Computed values

otherwise clean (10-10)-oriented Al0.5Ga0.5N surface, reaction CH3* + H* → CH4(g) (recombinative desorption) at two bonded surface atoms (Ga-CH3 and N-H), 1.27 nm² supercell by r2SCAN+rVV10 (remark: one random arrangement of the alloy) → d(C–H) at the TS (bond formed) 1.37 angstrom, R(Ga-C) in the transition-state geometry, bond broken 2.19 angstrom, R(N-H) in the transition-state geometry, bond broken 1.47 angstrom, lower bound on the magnitude of the imaginary frequency at the transition state 1505 1/cm
otherwise clean (110)-oriented GaSb surface, reaction CH3* + H* → CH4(g) (recombinative desorption) at two bonded surface atoms (Ga-CH3 and Sb-H), 1.58 nm² supercell by r2SCAN+rVV10 → d(C–H) at the TS (bond formed) 1.61 angstrom, R(Ga-C) in the transition-state geometry, bond broken 2.15 angstrom, R(Sb-H) in the transition-state geometry, bond broken 2.04 angstrom, lower bound on the magnitude of the imaginary frequency at the transition state 1091 1/cm